Simulation summary

Formula; Space group; System; Functional; Remark; Result
Sc2 Te3; #2; neutral vacant Sc site (site 1 of 2), Te-rich case, periodic cell with 30 atoms; DFT (PBEsol); -; E_form 1.1 eV
Mo1 Pt1 Ti2; #123; -; HSEsol; -; volume per atom 15 Å³/atom
Ca2 Sn1 Te3; #71; (100) slab, t_film = 8.9 Å; r2SCAN meta-GGA; -; IP 4.0 eV
B6 Nb7 S1; #2; two solute atoms far from each other; vdW-DF-cx; -; N(E) within ~0.4 eV of EF 0.384 states/eV per atom
Cd1 Te5 Zn4; #8; neutral interstitial Te, 30-atom supercell; r2SCAN meta-GGA; -; "calculated widest gap in the density of states around EF 1.289 eV; calculated occupied-unoccupied gap 1.289 eV"
Ag2Cu7; R-3; (11-20) surface, 9.1 Å film; r2SCAN meta-GGA; doubtful; N(E) within ~0.2 eV of EF 0.316 states/eV per atom
Ge2 Pt1 Se2 Te2; -; Ga incorporated on the Ge sublattice in a sheet, 1/10 substitution; N12-SX; -; "calculated widest gap in the density of states around EF 1.019 eV; largest local magnetic moment (spin contribution) 0.110 μ_B"
Ga2 N8 Sc5 Y1; #8; neutral vacant N site (site 8 of 8), 48-atom supercell; r2SCAN meta-GGA; -; "mean outward relaxation of the nearest neighbours around the defect 0.097 angstrom; maximum host-atom displacement Δr_max 0.114 angstrom"
As3 Fr2; #69; -; r2SCAN meta-GGA; -; calculated VBM–CBM gap 0.6 eV
Hf1 Sc2 Zn6; #191; (10-10) slab, t_film = 6.4 Å; DFT (PBEsol); -; N(E) within ~0.2 eV of EF 1.061 states/eV per atom
Pd5 Sc1 Zn4; #123; -; r2SCAN+SOC; doubtful: it includes the strain energy of another functional's geometry; E_form -0.6 eV/atom
Ni1 Si2; #225; Pt incorporated on the Si sublattice, 1/32 substitution; r2SCAN meta-GGA; -; "length of lattice vector a 5.385 angstrom; average of the 4 shortest interatomic distances from the doping site 2.573 angstrom; volumetric strain based on volume per atom 0.305 %"